Q: What does r2SCAN meta-GGA give for La2IrPd3Ga4 (P-4m2)?
A: The states at Fermi level with spin-orbit coupling is 0.65 per eV per atom.

Q: What does r2SCAN meta-GGA give for Ba5 In4 Sb6 (Pmmn, no. 59)?
A: The r2SCAN gap without the coupling is 0.59 eV.

Q: What does r2SCAN meta-GGA give for As4 Pd3 Sr2 Zr1 (P-4m2, no. 115)?
A: The plasma frequency is 3.63 eV, the rms Fermi velocity is 5.81 ×10⁵ m/s, the resistivity times mean free path is 27.7 ×10⁻¹⁶ Ω m², the lowest plasma frequency is 0.56 eV, the highest plasma frequency is 4.43 eV and the resistivity times mean free path along best axis is 19.0 ×10⁻¹⁶ Ω m².

Task: estimate the r2SCAN shifted to the HSE06 gap result for Li3 Se6 Tb1 Y2 (C2/m, no. 12) (remark: 4f levels left out).
Answer: calculated onset above band gap 1.14 eV, onset of direct absorption at 10 per μm 3.56 eV, direct absorption at 589 nm 0.00 per μm and efficiency of an ideal solar cell 0.5 μm thick by direct absorption 0.8 %

Q: What does r2SCAN meta-GGA give for Ca2Pt4InAl3 (P-4m2)?
A: The mean Bader basin volume (Ca) is 13.8 Å³, the mean Bader basin volume (Pt) is 31.6 Å³, the mean Bader basin volume (In) is 19.0 Å³ and the mean Bader basin volume (Al) is 7.6 Å³.

Task: estimate the r2SCAN with spin–orbit coupling result for Mg1 O6 Ra2 U1 (Fm-3m, no. 225).
Answer: valence spin splitting 0.00 meV, valence spin splitting coefficient α 0.00 eV Å, conduction spin splitting 0.00 meV and conduction spin splitting coefficient α 0.00 eV Å

Task: estimate the r2SCAN meta-GGA result for Nb6 Ru5 V1 (Cmmm, no. 65).
Answer: mean Bader charge (Nb) 0.96 e, mean Bader charge (V) 0.32 e and mean Bader charge (Ru) -1.21 e

Task: estimate the r2SCAN meta-GGA result for P1 Ru2 Ta1 (Cmcm, no. 63).
Answer: reflectance (450 nm) 55 %, reflectance (550 nm) 56 %, reflectance (633 nm) 58 % and reflectance (650 nm) 58 %

Q: What does r2SCAN meta-GGA give for Mg1 Sc5 Zn3 (P6_3/mcm, no. 193)?
A: The formation energy is -0.2 eV/atom.

Q: What does r2SCAN meta-GGA give for Ni7 P4 Sr2 (Pmn2_1, no. 31)?
A: The volume is 15 Å³/atom.

Task: estimate the r2SCAN meta-GGA result for Au2 In1 Rh1 (P4/mmm, no. 123).
Answer: states at Fermi level with spin-orbit coupling 0.22 per eV per atom

Task: estimate the r2SCAN meta-GGA result for Ti5TaRh4 (P4/mmm).
Answer: unscreened plasma energy of free electrons 4.48 eV, least unscreened plasma energy over polarisations 2.01 eV, lowest plasmon 11.96 eV, sunlight absorbed by an opaque piece 40 %, daylight through a 10 nm film 28 % and width of hyperbolic range 0.00 eV

Q: What does r2SCAN meta-GGA give for Y2Ir4Ga3Al (P-4m2)?
A: The states at the Fermi level per eV per atom of its element (Y 4d) is 0.47, the states at the Fermi level per eV per atom of its element (Ir 5d) is 0.34, the states at the Fermi level per eV per atom of its element (Ga 4s) is 0.049, the states at the Fermi level per eV per atom of its element (Ga 4p) is 0.28 and the states at the Fermi level per eV per atom of its element (Al 3p) is 0.33.

Q: What does r2SCAN meta-GGA give for ScRu2Si (Cmcm)?
A: The states at the Fermi level is 0.46 per eV per atom.

Task: estimate the r2SCAN meta-GGA result for Ge1 Ru3 Ti2 (Cmmm, no. 65).
Answer: bulk modulus 238 GPa

Q: What does r2SCAN meta-GGA give for Al1 Pb2 S6 U1 (P2_1/c, no. 14)?
A: The formation energy is -1.1 eV/atom.

Q: What does r2SCAN meta-GGA give for Al1 Rh2 (Cmcm, no. 63)?
A: The volume is 14 Å³/atom.

Task: estimate the r2SCAN meta-GGA result for Na1 O6 Rb1 Ta2 (P4/mmm, no. 123).
Answer: electron effective mass 0.46 m_e

Task: estimate the GW (G₀W₀@r2SCAN) result for Mg1 S1 Se1 Zn1 (P3m1, no. 156).
Answer: calculated band gap 3.6 eV

Task: estimate the r2SCAN meta-GGA result for Co1 Pt1 Ti1 Zn1 (F-43m, no. 216).
Answer: volume 14 Å³/atom

Task: estimate the r2SCAN meta-GGA result for Ag1 Ga5 Se8 (C2, no. 5).
Answer: electrons per atom (filled shells, Ag 4d) 9.8, band centre from the valence band top (filled shells, Ag 4d) -3.08 eV, electrons per atom (filled shells, Ga 4s) 1.0, band centre from the valence band top (filled shells, Ga 4s) -7.41 eV, electrons per atom (filled shells, Ga 4p) 1.7 and electrons per atom (filled shells, Se 4p) 4.5

Task: estimate the HSE06 hybrid DFT result for Ba2 Lu2 O5 (P4/mmm, no. 123).
Answer: calculated band gap 3.4 eV

Task: estimate the r2SCAN meta-GGA result for Ru3AlGe2 (P4/mmm).
Answer: colour CIELAB (L*) 71, colour CIELAB (a*) -3, colour CIELAB (b*) -6 and colour CIELAB (C*) 7

Task: estimate the HSE06 hybrid DFT result for Mg1 Pd1 Te1 (F-43m, no. 216).
Answer: calculated band gap with spin-orbit coupling 0.00 eV

Task: estimate the r2SCAN+rVV10 result for neptunium tetrabromide (P2/c, no. 13).
Answer: effective density of valence states at 300 K 1.1e+20 per cm³, distance to the next valence band of its spin 0.00 eV and distance to the valence top of the other spin 0.45 eV

Task: estimate the r2SCAN+rVV10 result for the 237Np Mössbauer spectrum of Mg1 Np1 Rb2 S4 (P2/m, no. 10).
Answer: isomer shift against NpAl2 (Np) -4 mm/s

Q: What does r2SCAN meta-GGA give for In3 Mn2 Zr3 (P-62m, no. 189)?
A: The reflectance (450 nm) is 47 %, the reflectance (550 nm) is 49 %, the reflectance (633 nm) is 53 % and the reflectance (650 nm) is 55 %.

Q: What does r2SCAN meta-GGA give for Rh4 V1 Zn3 (R-3m, no. 166)?
A: The interband ε2 (3 eV) is 21 and the interband ε2 (5 eV) is 6.2.

Q: What does r2SCAN+U shifted to the HSE06 gap give for Co1 O6 Pd1 Te1 (P-31c, no. 163)?
A: The refractive index at long wavelengths is 2.40, the electronic permittivity is 5.76, the refractive index at 589 nm is 2.56, the birefringence at long wavelengths is 0.249, the birefringence at 589 nm is 0.307 and the Abbe number is 9.7.

Q: What does r2SCAN+rVV10 give for C16H11BrO2 (P-1, no. 2)?
A: The electron mass (at 6° from the normal to the ac plane) is 1.3 m_e, the electron mass (at 6° from a) is 14 m_e and the electron mass (normal to the ab plane) is 35 m_e.

Q: What does r2SCAN meta-GGA give for La1 Mg1 Y4 (P4/mmm, no. 123)?
A: The interband ε2 (0.5 eV) is 37, the interband ε2 (0.75 eV) is 30, the interband ε2 (1 eV) is 31, the interband ε2 (1.25 eV) is 30, the interband ε2 (1.5 eV) is 21 and the interband ε2 (2 eV) is 17.

Q: What does r2SCAN+rVV10 give for Ge1 Rb1 Se3 Y1 (P2_1/m, no. 11)?
A: The electron density of states mass is 1.2 m_e, the effective density of conduction states at 300 K is 3.4e+19 per cm³, the distance to the next conduction band is 0.82 eV, the hole mass is 0.93 m_e, the hole density of states mass is 3.6 m_e and the effective density of valence states at 300 K is 1.7e+20 per cm³.